Q: What does PBEsol on r²SCAN geometries give for an excess Co atom in non-crystalline SrTiO3 (EF = Eg/2 above the VBM) (remark: not checked against measurements; a learned potential made the glass)?
A: The energetically favored charge state is 2 e.

Q: What does r²SCAN+rVV10 on r²SCAN geometries give for an excess Ag atom in non-crystalline Al2O3 (EF = Eg/2 above the VBM) (remark: not checked against measurements; a learned potential made the glass)?
A: The energetically favored charge state is 1 e.

Task: estimate the HSE06 on r²SCAN geometries result for Bi substituting for Ge at an undissociated screw dislocation in Ge [No. 227] (Burgers vector 1/2⟨110⟩, line along ⟨110⟩, core structure: glide set, reconstructed with a double period, one defect per 16.1 Å of line) (remark: not checked against measurements; an electronic state is unsure).
Answer: most stable charge state at the dislocation core with the Fermi level 48% of the way up the gap 0.00 e, equilibrium charge state q in the bulk for EF = E_VBM + 48% of Eg 1 e and core-site defect level (+1/0) above bulk Ev 0.36 eV

Q: What does HSE06 on r²SCAN geometries give for O substituting for As at the Ga-core vacancy-type Frank partial dislocation in GaAs [No. 216] (b = 1/3⟨111⟩, line direction ⟨110⟩, stacking fault on (111), lowest-energy core structure found, one defect per 16.0 Å of dislocation line) (remark: not checked against measurements)?
A: The equilibrium charge state q at the dislocation core for EF = E_VBM + Eg/2 is 1 e, the ground-state charge of the defect in bulk material away from the dislocation, EF at the middle of the band gap is 1 e and the Fermi level above the bulk VBM at which the defect in the bulk changes between charge states +1 and -1 is 0.97 eV.

Task: estimate the r2SCAN meta-GGA result for an excess La atom in non-crystalline In2O3 (EF = Eg/2 above the VBM) (remark: not checked against measurements; a learned potential made the glass).
Answer: energetically favored charge state 3 e

Task: estimate the HSE06 on r²SCAN geometries result for an excess La atom in non-crystalline HfO2 (EF = Eg/2 above the VBM) (remark: not checked against measurements; a learned potential made the glass).
Answer: energetically favored charge state 3 e

Task: estimate the DD-PBE0 on r²SCAN geometries result for an excess Rh atom in non-crystalline As2Se3 (EF = Eg/2 above the VBM) (remark: the same calculation in r2SCAN missed its lab check; a learned potential made the glass; no lower charge was tried; the guest binds to a flaw of the glass in some cells).
Answer: energetically favored charge state -1 e

Task: estimate the HSE06 on r²SCAN geometries result for Cu on Zn's site at the threading mixed (a+c) dislocation in ZnO [P63mc] (Burgers vector 1/3⟨11-23⟩, line along [0001], glide plane (1-100), lowest core structure found, one defect per 10.4 Å of line) (remark: not checked against measurements).
Answer: equilibrium charge state q at the dislocation core for EF = E_VBM + Eg/2 0.00 e, ground-state charge of the defect in bulk material away from the dislocation, EF at the middle of the band gap 0.00 e and Fermi level above the bulk VBM at which the defect in the bulk changes between charge states +1 and 0 0.07 eV

Q: What does r²SCAN+rVV10 on r²SCAN geometries give for a single Ag impurity in carbon-doped silicon oxide (SiCOH) with 25% CH2 bridging (EF = Eg/2 above the VBM) (remark: not checked against measurements; the glass is a bond-switching model)?
A: The energetically favored charge state is 1 e.

Task: estimate the PBEsol on r²SCAN geometries result for an excess Cs atom in non-crystalline La2O3 (EF = Eg/2 above the VBM) (remark: not checked against measurements; a learned potential made the glass; this method may prefer other sites).
Answer: energetically favored charge state 1 e

Q: What does HSE06 on r²SCAN geometries give for interstitial Au at the 30° Shockley partial in Si [Fd-3m] (Burgers vector 1/6⟨112⟩, line along ⟨110⟩, glide plane (111), core structure: glide set, with its core atoms paired along the line, one defect per 15.4 Å of line) (remark: not checked against measurements)?
A: The equilibrium charge state q at the dislocation core for EF = E_VBM + Eg/2 is 1 e, the ground-state charge of the defect in bulk material away from the dislocation, EF at the middle of the band gap is 1 e, the core-site defect level (+1/0) above bulk Ev is 0.59 eV, the core-site defect level (0/-1) above bulk Ev is 0.88 eV and the Fermi level above the bulk VBM at which the defect in the bulk changes between charge states +1 and -1 is 0.95 eV.

Q: What does HSE06 on r²SCAN geometries give for Al_Si substitutional defect at a 30° Shockley partial with Si core in SiC [No. 216] (Burgers vector 1/6⟨112⟩, line along ⟨110⟩, glide plane (111), core structure: glide set, with its core atoms paired along the line, one defect per 12.3 Å of line) (remark: not checked against measurements)?
A: The equilibrium charge state q at the dislocation core for EF = E_VBM + Eg/2 is 1 e, the ground-state charge of the defect in bulk material away from the dislocation, EF at the middle of the band gap is -1 e and the core-site defect level (+1/-1) above bulk Ev is 1.39 eV.

Task: estimate the HSE06 on r²SCAN geometries result for amorphous SiOCN with 11% H and one added Ag atom (EF = Eg/2 above the VBM) (remark: not checked against measurements; the glass is a bond-switching model).
Answer: energetically favored charge state 1 e

Task: estimate the HSE06 on r²SCAN geometries result for an excess Rh atom in non-crystalline Si4O5N2 (EF = Eg/2 above the VBM) (remark: not checked against measurements; a learned potential made the glass; no lower charge was tried).
Answer: energetically favored charge state 0.00 e

Task: estimate the HSE06 on r²SCAN geometries result for Cd on In's site at the In core of the 30° Shockley partial in InP [F-43m] (Burgers vector 1/6⟨112⟩, line along ⟨110⟩, glide plane (111), core structure: glide set, with its core atoms paired along the line, one defect per 16.7 Å of line) (remark: not checked against measurements).
Answer: most stable charge state at the dislocation core with the Fermi level 65% of the way up the gap 1 e and equilibrium charge state q in the bulk for EF = E_VBM + 65% of Eg -1 e

Task: estimate the HSE06 on r²SCAN geometries result for an added silver atom in amorphous SiO2 with OH/Si = 1/6 (EF = Eg/2 above the VBM) (remark: not checked against measurements; the glass is a bond-switching model).
Answer: energetically favored charge state 1 e